crystal	case	functional	remark	anion-aligned VBM shift from the wurtzite film [eV]	conduction band offset (this phase's CBM minus the wurtzite film's, aligned on the anions) [eV]
layered hexagonal (held flat) GaN with Zn on 16.7% of the cation sites and Zr on 16.7% of the cation sites	clamped to the wurtzite phase's (0001) plane at 0% biaxial strain, one quasi-random Ga32Zn8Zr8N48 cell	HSE06 on r2SCAN+rVV10 geometries	not checked against measurements	0.18	0.20
layered hexagonal GaN alloyed with In (8.33% of the cation sublattice), flat layers imposed	epitaxially strained to the (0001) plane of the wurtzite phase at 0% biaxial strain, single Ga44In4N48 SQS	HSE06 on r2SCAN+rVV10 geometries	not checked against measurements	0.07	0.21